PBEsol predicts that the (11-20) surface of HfTaB4 in P6/mmm (6.2 Å film) has a DOS near E$_{F}$ (about ±0.2 eV) of 0.308 states/eV per atom.
LDA gives a freestanding sheet of rhombohedral scandium tribromide in R$\bar{3}$ (number of layers: 4) an electron affinity χ of 4.63 eV.